DFT results

At the r2SCAN+rVV10 level, a single Pd adatom on uncoated TiC(100) shows a distance to the nearest C atom (at its lowest site) of 1.95 Å, a height above the clean surface's outermost atom (at its lowest site) of 1.88 Å, a Bader charge (at its lowest site) of -0.20 e and a magnitude of its Hirshfeld spin moment (at its lowest site) of 0.00 μB. According to HSE06 ΔSCF on r2SCAN geometries, the metal atom (of those within 4 Å) whose 1s level changes most at an O vacancy (charge +2) in amorphous oxide of In and Ga in the atomic ratio 1:1 (remark: not checked against measurements; a learned potential made the glass; some sites aren't minima in HSE06; some sites include a lasting rearrangement of the glass) has a scatter (1σ) of the core-level In 3d binding-energy shift (over 27 sites where that is In) of 0.39 eV. According to LDA on rescaled PBEsol geometries, the (311) W surface in Im-3m (unreconstructed, vicinal to (211)) (remark: not checked against measurements) has a surface energy of 4.11 J/m2. When W (Im-3m) is measured, the mean surface energy is 2.8 J/m² (crystal-vapor). At the PBEsol on rescaled r2SCAN geometries level, a free-standing 0.7 nm thick (0001) film of Ti in P63/mmc (3 atomic layers) (remark: functionals differ widely on its moments) shows a largest atomic magnetic moment of 0.44 μB, a lowest atomic magnetic moment (negative if opposed to the largest) of -0.10 μB and a net sum of the atomic magnetic moments (per 3-atom cell) of 0.78 μB. According to LAK on r2SCAN geometries, an O atom (bonded to 3 In and 1 Ga at 1.88 to 2.23 Å) in amorphous InGaZnO_x (In/Ga/Zn molar ratio 2/1/1) (defect-free, quenched sample 8) (remark: such values missed their lab check; a learned potential made the glass) has a quadrupole coupling C_Q of ¹⁷O of 1.46 MHz. At the r2SCAN ΔSCF on r2SCAN+rVV10 geometries level, a Si atom (in C6H18ClInSbSi2; bonded to 3 C and Sb; one of 2 alike) of the adsorbed product of the step O-InCl2* + Sb(SiMe3)3 → O-InCl(Sb(SiMe3)2)* + SiMe3Cl (earlier: InCl3 monomer binds at O-H and loses Cl as HCl) on α-cristobalite SiO2(101) with 4.9 single silanols per nm² (coverage 0.61 per nm²) (remark: its lab check passed, but had no case like this; the product may have lower forms; less sure, as electrons probably drifted into a level that the hole pulls down) shows a core-level Si 2p3/2 binding energy (from the vacuum level of the adsorbate-free surface, calibrated to one measured line) of 105.66 eV, a core-level Si 2p3/2 binding-energy shift (relative to the substrate's own line) of -2.98 eV and a final-state (screening) part of the Si 2p3/2 shift (relative to the substrate's own line) of -1.12 eV. According to harmonic transition-state theory on optB88-vdW//rev-vdW-DF2, the reaction SiHCl3* → SiHCl2* + Cl* on Si-terminated tetragonal WSi2(112) precovered with 4.0 N(CH3)2 per nm² (1.24 nm² cell) (remark: the same calculation in rev-vdW-DF2 missed its lab check on clean surfaces' barriers; the barrier may be too low, as DFT didn't follow the whole path) has a log10 of the forward rate constant in s⁻¹ (200 °C) of 3.1, a log10 of the forward rate constant in s⁻¹ (300 °C) of 4.9, a log10 of the forward rate constant in s⁻¹ (400 °C) of 6.1, a log10 of the backward rate constant in s⁻¹ (300 °C, per site at unit coverages) of -0.2 and a log10 of the reaction probability per collision from the gas (300 °C, if the layer doesn't block it) of -6.9. At the ωB97M-V/SMD//B3LYP-D4 with 12 explicit outer waters level, aqueous [Au(CH2N5)(OH)]⁻ (linear, singlet, ligand bound by 1 ring N; ligand, in any protonation state: 5-aminotetrazolate) shows a total intrinsic atomic orbital charge on the outer waters of -0.43 e. At the r²SCAN level, an N vacancy near the interface of SiO2 on Si3N4 (model 2) (1.2 Å into the amorphous Si3N4 from interface 2, at a site bonded to 3 Si) (remark: one site in one model; a metastable level in HSE06; the defect moves or rebonds away from this site; the same calculation in HSE06 missed its lab check) shows a transition level above valence band of amorphous Si3N4 (+1/0) of 2.10 eV. At the RPBE//rev-vdW-DF2 level, the Mo3Si(110) surface reaction SiCl4* → SiCl3* + Cl* (Si-terminated slab, 8.9 at./nm² of preadsorbed Si) (1.35 nm² cell) (remark: the reactant is unbound in this method, so this means little) shows an activation barrier from the adsorbed reactant of 1.44 eV. According to RPBE on r2SCAN geometries, the recoil ejection of F from the surface of (110) surface of molybdenum, initially bare, with 3.6 fluorine atoms added per square nanometer (kick along the outward normal to the F atom, which has 3 F-Mo bonds to the surface and is outermost, 0.84 nm² cell at 0 K) (remark: the same calculation in r2SCAN missed its lab check on differences between elements' cohesive energies) has a frozen-atom removal energy (to take neutral F far away with every atom frozen) of 4.94 eV. According to optB86b-vdW on r2SCAN geometries, Sn diffusion by exchange with a vacancy in Nb4N3 in I4/mmm (on Nb's site, paired with a vacancy of Nb) (remark: the same calculation in r2SCAN missed its lab check) has an activation energy of diffusion at a fixed vacancy concentration of 2.89 eV.